{"compound": "interstitial Mg impurity in hydrogenated silicon nitride dielectric (amorphous SiN:H, [H] = 20 at.%)", "system": "charge +2, Fermi level at mid-gap, mean over cells' lowest sites", "method": "HSE06 on r²SCAN geometries", "remark": "not checked against measurements; the glass is a bond-switching model; the guest binds to a flaw of the glass in some cells", "solution energy referenced to the isolated Mg atom [eV]": -1.52}
{"compound": "F on O's site in amorphous In-Zn oxide (In:Zn = 1:3)", "system": "at an O site originally bonded to Zn at 1.93 Å, Zn at 1.96 Å, In at 2.17 Å, Zn at 2.19 Å", "method": "r2SCAN", "remark": "a learned potential made the glass; not checked against measurements; one site in one model; in a larger cell the conduction band may take its electrons", "transition level ε(+1/-1) measured down from the CBM [eV]": -1.09}
{"compound": "amorphous InGaZnO4 (cooled at 3 K/ps)", "system": "In atom (neighbours O at 2.03, 2.19, 2.24, 2.26, 2.29 and 2.30 Å; nearest metal Zn at 3.21 Å; 2.68 Å from the defect) at interstitial H (charge +1; as a hydroxyl; nearest metals Ga at 2.5 Å, Ga at 2.6 Å, In at 2.6 Å, In at 2.7 Å and In at 2.7 Å)", "method": "LAK ΔSCF on r²SCAN geometries", "remark": "not checked against measurements; a learned potential made the glass; without the cell's charged background, about 0.2 eV higher per unit of positive charge", "XPS chemical shift ΔEb of the In 3d level relative to its mean in the defect-free film [eV]": 0.28}
{"compound": "a free-standing (110) film of 16 cation layers cut from zinc blende (F-43m) AlN", "system": "indexed on a 4.4 × 4.4 × 4.4 Å cell, bare", "method": "r²SCAN+rVV10", "remark": "not checked against measurements", "distance between cation planes 7 and 8, counting inward from the surface (average of top and bottom faces) [Å]": 1.542, "distance between cation planes 8 and 9, counting inward from the surface (average of top and bottom faces) [Å]": 1.543}
{"compound": "Si_2O≡Si dangling bond near the Si(001)/SiO2 interface", "system": "1.2 Å into the Si from interface 1, total charge 0, reaction: Si• + H2O → Si-OH + H", "method": "LC-ωPBE", "remark": "one path at one site in one model; the released atom ends up bonded, not free; an end point may not be fully relaxed; more than one step, with one saddle converged; not checked against measurements", "reverse activation energy [eV]": 1.36}
{"compound": "gas-phase dissociative electron attachment e⁻ + AlH2(nPr) → AlH2⁻ + nPr", "method": "B2GP-PLYP-D3(BJ)//ωB97X-D3(BJ)", "remark": "not checked against measurements", "thermochemical threshold at 0 K [eV]": 2.28}
{"compound": "H3PO4-assisted Si(OH)2F-NHSiH3 + H2O reaction (aqueous Si–N cleavage, silicon nitride cluster model)", "system": "3 further explicit waters, etchant at 1 mol/L, an alternative to the lowest path found, associative path", "method": "LC-ωPBE-D3(BJ)/SMD//B3LYP-D4", "remark": "this method missed its lab check; ωB97M-V's Si-N barriers are far below those from measured etch rates", "overall free-energy barrier ΔG‡ (25 °C, largest climb from the reactants or any earlier minimum) [kJ/mol]": 53.4}
{"compound": "α-aluminum(III) oxide", "space_group": "R-3c, no. 167", "system": "Al interstitial, charge +1, atom: Al with 3 O at 1.79 to 1.80 Å and 1 Al at 2.18 Å, bonded to the defect's own Al", "method": "PBEsol ΔSCF on r²SCAN geometries", "remark": "such values missed their lab check, which had only other elements", "Al 2p BE shift vs. pristine crystal [eV]": -2.22}
{"compound": "non-crystalline In–Ga–Zn oxide with [In]:[Ga]:[Zn] = 1:4:1", "system": "Ga atom (bonded to 4 O; 3.58 Å from the defect) at interstitial H (charge +1; as a hydroxyl; nearest metals Ga at 2.5 Å, Zn at 2.5 Å, In at 3.0 Å, Ga at 3.4 Å and In at 3.4 Å)", "method": "LAK on r²SCAN geometries", "remark": "such values missed their lab check; a learned potential made the glass", "quadrupole interaction constant C_Q of the ⁷¹Ga nucleus [MHz]": 19.6}
{"compound": "Ba2Bi3", "space_group": "Immm, no. 71", "system": "r2SCAN structure, axes a < b < c", "method": "r²SCAN with spin–orbit coupling", "remark": "without dispersion, so weakly bound layers or chains may lie too far apart", "areal ballistic conductance for transport normal to the (111) plane [×10¹⁵ S/m²]": 0.254}
{"compound": "dissociative electron ionisation of an isolated WCl(NH2) molecule into WCl⁺, neutral NH2 and 2 outgoing electrons", "method": "r²SCAN-D4//ωB97X-D3(BJ)", "remark": "not checked against measurements; a ground state's spin is unsure", "thermochemical threshold at 0 K [eV]": 12.06}
{"compound": "HF-induced splitting of Ge(SiH3)(OH)2-SiH3 (SiGe model cluster) at its Ge–Si bond under aqueous conditions", "system": "3 further explicit waters, etchant at 1 mol/L, associative path", "method": "ωB97M-V/SMD//B3LYP-D4", "remark": "this method missed its lab check; ωB97M-V's barriers for Ge and SiGe are far above those from measured etch rates", "ΔG‡ component at 25 °C from the electronic energy in vacuum [kJ/mol]": 106.6, "continuum solvation contribution to the Gibbs energy of activation at 25 °C [kJ/mol]": -14.6, "zero-point energy contribution to the Gibbs free energy of activation at 25 °C [kJ/mol]": 4.8, "thermal enthalpy part of the Gibbs energy barrier at 25 °C [kJ/mol]": -1.3, "entropic barrier −TΔS‡ at 25 °C [kJ/mol]": 53.0}
{"compound": "pristine (100) surface of TiN", "system": "reaction [C6H5N]H* + MoF6 → [C6H5N]MoF5* + HF at a full inhibitor layer of aniline (bound by aniline → C6H6N* + ½ H2; 4.5 per nm²), 1.78 nm² cell, gas at 10 Pa", "method": "transition-state theory on optB88-vdW//r²SCAN+rVV10", "remark": "not checked against measurements; from a constrained structure, not a true saddle; the adsorbed precursor is ionized, so this holds only at about one per cell; the top may be a constrained point on the way into the layer; with estimated vibrations", "common logarithm of the net per-site reaction rate in s⁻¹ at 250 °C, competition from other reactions ignored": -6.6, "common logarithm of the net per-site reaction rate in s⁻¹ at 400 °C, competition from other reactions ignored": -5.0, "common logarithm of the net per-site reaction rate in s⁻¹ at 550 °C, competition from other reactions ignored": -3.9}
{"compound": "gas-phase ion-pair formation e⁻ + CF3COMe → CF3CO⁻ + CH3⁺ + e⁻", "system": "parent molecule: 1,1,1-trifluoroacetone", "method": "ωB97M-V//ωB97X-D3(BJ)", "remark": "not checked against measurements", "thermochemical threshold at 0 K [eV]": 11.96}
{"compound": "β-trisilicon tetranitride", "system": "N interstitial, charge -2, spin 1/2, about C1 symmetry, nucleus: Si with 4 N at 1.70 to 1.76 Å, 2.89 Å from the atom with the most spin", "method": "DD-PBE0 on HSE06 geometries", "remark": "this charge is never the stable one; the isotropic part lacks core polarization", "Fermi-contact hyperfine coupling a for silicon-29 [MHz]": 5.85, "b(²⁹Si) (A∥ = a + 2b) [MHz]": -0.57}
{"compound": "polar Pca2₁ HfO2 containing Ca on 3.12% of cation sites together with compensating O-site vacancies on 1.56% of O sites", "system": "clamped to the polar phase's (111) plane at -1% biaxial strain, in its own lowest orientation, one quasi-random Hf31CaO63 cell", "method": "r²SCAN+rVV10", "remark": "not checked against measurements", "shortest edge length of the pseudo-cubic unit cell [Å]": 5.005, "intermediate edge length of the pseudocubic cell [Å]": 5.047, "long-axis lattice parameter of the pseudocubic cell [Å]": 5.212}
{"compound": "the aqueous equilibrium [Cu(H2O)4]⁺ + C5H7NO4²⁻ ⇌ [Cu(C5H7NO4)(H2O)]⁻ + 3 H2O", "system": "ligand, in any protonation state: L-glutamate", "method": "ωB97M-V/SMD//B3LYP-D4 with 12 explicit outer waters plus a DLPNO-CCSD(T) correction found without them", "remark": "the same calculation in ωB97M-V/SMD missed its lab check; the method's mean absolute error on like measurements is 2.3 log units", "lg K for complex formation at 25 °C": 9.8}
{"compound": "elemental ruthenium", "space_group": "P63/mmc, no. 194", "system": "cleavage fracture on a (0001) plane decorated with S_Ru substitutional defects, 3.95 S per nm² or 1 per 4 primitive cells of the plane, neutral cell, cut between atomic planes 2.13 Å apart", "method": "r²SCAN+rVV10 on r²SCAN geometries", "remark": "not checked against measurements", "change in the work of rigid separation from the pure host value, per sulfur atom [eV]": -2.44, "peak cohesive stress in unrelaxed cleavage, approximated by the stress at r2SCAN's peak-stress opening [GPa]": 31.8, "relative shift of the maximum traction from the pure-crystal value, estimated at the opening of maximum traction in r2SCAN [%]": -24.3}
{"compound": "neutral C atom interacting with a neutral S atom in vacuum", "system": "lowest electronic state found, classical scattering by the repulsive part of the potential, by centre-of-mass energy", "method": "scalar-relativistic ωB97M-V", "remark": "not checked against measurements; the basis may hold a barely bound electron too tightly", "σMT(E = 3000 eV) [Å²]": 0.153}
{"compound": "Si–N bond cleavage by aqueous HF2⁻ in the silicon nitride cluster model Si(NH2)2F-NHSiH3", "system": "3 further explicit waters, etchant at 1 mol/L, associative path", "method": "LC-ωPBE-D3(BJ)/SMD//B3LYP-D4", "remark": "this method missed its lab check; the change with temperature is unreliable; probably overstates the barrier, as another protonated group would leave first; another path, with a much lower barrier, may be taken instead; ωB97M-V's Si-N barriers are far below those from measured etch rates", "base-10 logarithm of the per-bond Eyring rate in s⁻¹ at 80 °C and an etchant concentration of 1 mol L⁻¹": 3.4}
{"compound": "the gas-phase reaction BFCl2 → BCl2 + F", "method": "a collision-limit estimate on r²SCAN-D4//PBE0-D3(BJ)", "remark": "not checked against measurements", "upper bound on log10(k∞/s⁻¹) at 200 °C": -56.7, "upper bound on log10(k∞/s⁻¹) at 300 °C": -43.8, "upper bound on log10(k∞/s⁻¹) at 400 °C": -34.7}
{"compound": "indium gallium oxide (amorphous, 1 In per 2 Ga)", "system": "O atom (bonded to 1 In and 2 Ga; 2.91 Å from the defect) at interstitial H (charge -1; as a hydroxyl; nearest metals Ga at 2.5 Å, In at 2.6 Å, Ga at 2.6 Å, In at 2.8 Å and Ga at 2.9 Å)", "method": "HSE06 on r²SCAN geometries", "remark": "such values missed their lab check; a learned potential made the glass; metals trap two of the electrons, and in HSE06 such forms are almost never as stable as charge +1; includes a lasting rearrangement of the glass", "¹⁷O QCC (C_Q) [MHz]": 4.95}
{"compound": "bare Mo(110) versus β-Si3N4(0001) with 6.0 OH and 6.0 NH per nm²", "system": "initial uptake of MoCl5 after the inhibitor butanal (100 Pa; a layer with a one-molecule gap in each cell wherever it stays), precursor at 10 Pa", "method": "transition-state theory on optB88-vdW//r²SCAN+rVV10 (no better than guessing on published processes)", "remark": "r2SCAN+rVV10 missed its lab check on sticking probabilities; first steps on ideal surfaces, not a film's selectivity; the limits are for a further step that takes 1 s or no time; the slab has a lower form; this approach missed its lab check on selectivity; uptake on Mo(110) is rough; uptake on hydroxylated Si3N4 may be too high", "log₁₀ of uptake rate on Mo(110) over hydroxylated Si3N4 (lower limit, 250 °C)": -2.9, "log₁₀ of uptake rate on Mo(110) over hydroxylated Si3N4 (lower limit, 400 °C)": 0.2, "log₁₀ of uptake rate on Mo(110) over hydroxylated Si3N4 (lower limit, 550 °C)": -1.1, "upper limit of lg of the ratio of uptake rates, Mo(110) over hydroxylated Si3N4, at 250 °C": 4.1, "upper limit of lg of the ratio of uptake rates, Mo(110) over hydroxylated Si3N4, at 400 °C": 4.2, "upper limit of lg of the ratio of uptake rates, Mo(110) over hydroxylated Si3N4, at 550 °C": 4.2}
{"compound": "wolfram", "space_group": "Im-3m, no. 229", "system": "exchange of a solute Sb atom with a neighboring W vacancy, 2.74 Å jump with fractional vector 0.5, 0.5, 0.5", "method": "LAK + a wind-force scattering model", "remark": "the same calculation in r2SCAN missed its lab check; its sign is often wrong in transition metals", "K (= Z*w·ρ, j ∥ jump direction, negative along the electron flow) [uOhm cm]": 49}